First-principles data

AM05 predicts that monoclinic O2Zr ((010) biaxial strain, ε = -2.25%) has a hole conductivity effective mass (directional harmonic mean) of 1.231 m_e.

LDA predicts that a 2D sheet of GeS has a hole conductivity effective mass (directional harmonic mean) of 0.597 m_e.